crystal & space group & system & method & remark & carbon-13 contact hyperfine coupling [MHz] & anisotropic ¹³C HFC A$_{aniso}$ (A∥ = A$_{iso}$ + 2A_aniso) [MHz] & integrated spin magnetization in the atom's Voronoi volume [electrons] & N$_s$↑ − N$_s$↓ in the atom's PAW sphere [electrons] & spin-up minus spin-down p occupation in the atom's PAW sphere [electrons] \\
\hline
4H-SiC & P63mc & interstitial Co, 4H polytype, charge 0, spin 1/2, about Cs symmetry, nucleus: C with 4 Si at 1.82 to 1.99 Å and 1 Co at 1.98 Å, 1.98 Å from the atom with the most spin, mean of 2 alike & HSE06 hybrid DFT & this charge is never the stable one & 2.74 & 5.38 & 0.055 & 0.002 & 0.030 \\